Computed values

the reaction Ni(CH2CHCH2)2* → Ni(CH2CHCH2)(CH2CCH2)* + H* on Ni-terminated δ-Ni2Si(100) (axes b < a < c) precovered with 13.4 Si per nm² (1.05 nm² cell) was studied in optB88-vdW//rev-vdW-DF2 (remark: the same calculation in rev-vdW-DF2 missed its lab check on clean surfaces' barriers; the barrier may be far too high, as the path may not begin at the reactant's lowest pose; the surface itself rearranges; the clean surface was searched harder than the layer; DFT didn't follow the whole path; it binds differently on the clean surface), where its ΔE_TS relative to the clean surface (gas-phase reference for both) equals 0.51 eV. Within r2SCAN, diffusion of the interstitial F in bulk C11b WSi2 (remark: not checked against measurements) is found to have a migration energy barrier of 0.32 eV. Ca on Al's site next to interstitial Cu in α-Al2O3 (R-3c) (charge -1, spin 1/2, about C3 symmetry, nucleus: O with 4 Al at 1.83 to 2.02 Å, 4.82 Å from the atom with the most spin, mean of 3 alike) was studied in PBEsol on HSE06 geometries (remark: this charge is never the stable one), where its Fermi contact hyperfine coupling a_iso of ¹⁷O equals -12.3 MHz, its axial component of the ¹⁷O hyperfine tensor, (A∥ − A_iso)/2 equals -0.26 MHz, its ¹⁷O nuclear quadrupole coupling e²Qq/h equals 1.98 MHz and its net unpaired spin inside the atomic Voronoi polyhedron equals 0.003 electrons. Within LC-ωPBE-D3(BJ)/SMD//B3LYP-D4, AcOOH-mediated oxidation of the silicon model compound Si(OH)3–SiH2SiH3 at its Si–Si bond in water (3 additional explicit water molecules, 1 M etchant, stepwise oxidation) (remark: this method missed its lab check) is found to have a complexation free energy at 25 °C (reactant complex minus separated reactants) of 13.2 kJ mol⁻¹, a Gibbs free energy of the first transition state (Si-O bond formation and H transfer) relative to the separated reactants at 25 °C of 65.8 kJ mol⁻¹, a ΔG of the adduct intermediate with respect to the separate reactants at 25 °C of 66.1 kJ mol⁻¹, a ΔG‡ of TS2 measured from the separated reactants at 25 °C (Si–O formation with Si–Si and O–O scission) of 90.0 kJ mol⁻¹ and a free energy of the product complex with respect to the isolated reactants at 25 °C of -513.7 kJ mol⁻¹. an O vacancy near the interface of Hf0.5Zr0.5O2/SiO2 on Si(001) (0.1 Å into the amorphous SiO2 from interface 2, the first interface of SiO2 with Hf0.5Zr0.5O2, at a site bonded to 1 Hf + 1 Si + 1 Zr) was studied in HISS (remark: one site in one model; not converged with the cell's size; the same calculation in HSE06 missed its lab check), where its defect level (+2/+1) above E_V of silicon equals 1.06 eV. The reaction SiH4(g) → SiH3* + H* (dissociative adsorption; SiH3 goes to the N rest atom and H to the In adatom) at an adatom and the nearest rest atom (bare In and bare N) on clean InN(000-1)-2×2 with In adatoms (1.30 nm² cell) was studied in r²SCAN+rVV10, where its ZPE correction to the activation barrier, relative to the adsorbed state equals -0.01 eV, its ZPE(TS) − ZPE(separated reactants) equals -0.02 eV, its change in zero-point energy on adsorption, before reaction equals -0.01 eV and its change in zero-point energy from the separated reactants to the product equals 0.04 eV. Within rev-vdW-DF2, the bond-breaking step CH3CH(CH3)OH* → CH3CH(CH2)OH* + hydrogen adatom on molybdenum (110) with a preadsorbed CH2CHCH2 density of 2.7 nm⁻² (cell cross-section 1.12 nm^2) (remark: this method missed its lab check on clean surfaces' barriers; any barrier to entering the layer is left out) is found to have a transition-state energy relative to the gas-phase reactant of 0.30 eV. A Ga atom (bonded to 4 O; 2.30 Å from the defect) at interstitial H (charge -1; as a hydroxyl; nearest metals Ga at 2.3 Å, Zn at 2.6 Å, Ga at 2.6 Å, In at 2.8 Å and In at 2.8 Å) in amorphous In-Ga-Zn oxide (In:Ga:Zn = 2:1:3) was studied in LAK on r²SCAN geometries (remark: such values missed their lab check; a learned potential made the glass; metals trap two of the electrons, and in HSE06 such forms are almost never as stable as charge +1; includes a lasting rearrangement of the glass), where its C_Q(⁷¹Ga) equals -6.7 MHz. A Zn atom (neighbours O at 1.92, 1.96, 1.98 and 2.11 Å; nearest metal Ga at 2.69 Å; 3.39 Å from the defect) at interstitial H (charge +1; as a hydroxyl; nearest metals Ga at 2.5 Å, Zn at 2.6 Å, Ga at 3.2 Å, Zn at 3.3 Å and Ga at 3.3 Å) in Ga-Zn-O in the amorphous phase (Ga:Zn at. ratio 2:1) was studied in LAK ΔSCF on r²SCAN geometries (remark: not checked against measurements; a learned potential made the glass; includes a lasting rearrangement of the glass; without the cell's charged background, about 0.2 eV higher per unit of positive charge), where its Zn 2p core-level binding energy shift relative to the Zn average in the defect-free film equals 0.06 eV. Within HSE06, oxygen interstitial in low-density a-InGaZnO4 with a density of 5.53 g cm⁻³ (at a site where it rests at charge 0 as a peroxide ion, with O bonded to Zn at 2.00 Å, In at 2.16 Å, and O bonded to Zn at 2.06 Å, Zn at 2.11 Å, In at 2.28 Å) (remark: a learned potential made the glass; not checked against measurements, and a related check on crystals missed; the RPA puts such levels lower in energy; one site in one model; includes a lasting rearrangement of the glass) is found to have a trap depth E_c − E_t (0/2−) of 0.92 eV. The recoil ejection of AlCl2 from the surface of pristine Al(100) after an uptake of 18.9 Cl atoms nm⁻² (COM kick to AlCl2 along the outward normal, E_recoil = 2.353 eV, 2 Al-Cl bonds to slab, group's Al at depth 1.30 Å from topmost atom, A_cell = 1.27 nm², T = 0 K, one run) was studied in r²SCAN molecular dynamics (remark: may be off, as the trajectory didn't conserve energy well), where its polar emission angle of AlCl3 on clearing the surface equals 45 deg, its lateral kinetic energy of AlCl3 as it clears the surface equals 0.09 eV, its ro-vibrational KE of AlCl3 upon detachment from the surface equals 0.08 eV, its substrate kinetic energy as AlCl3 escapes from the surface equals 1.20 eV and its maximum atomic displacement in the slab as the AlCl3 clears the surface equals 2.51 Å. Within HISS, a magnesium dopant on a germanium site (MgGe) in alpha-quartz GeO2 (spin-polarized, total moment 1 μB at charge state -1 and 0 μB at charge state -2) (remark: this method missed its lab check) is found to have a trap level E_t − E_v (−/2−) of 3.58 eV and a trap depth E_c − E_t (−/2−) of 3.33 eV.